Calculated properties

Task: estimate the PBE result for Mg2HgZn2Te5 in R3m (R3m order with 25% unlike pairs).
Answer: total energy with respect to the R3m configuration with 0% unlike-atom pairs -0.121 meV atom⁻¹